Calculations on neodymium platinum oxide (Nd2PtO4) [Fmmm] with r²SCAN yield a calculated band-gap energy of 0.00 eV.
Calculations on Al2SeS [P-6m2] (on the lattice of Ga2SeS) with HSE06@PBE yield a calculated band-gap energy of 1.77 eV.
With PBEsol, we obtain for In2AlNSb2 [I-4m2] (-2% biaxial strain in the (001) plane) a calculated band-gap energy of 0.00 eV.
Calculations on yttrium gallium nitride (YGaN2) [P3m1] with HSE06@PBE yield a calculated band-gap energy of 1.97 eV.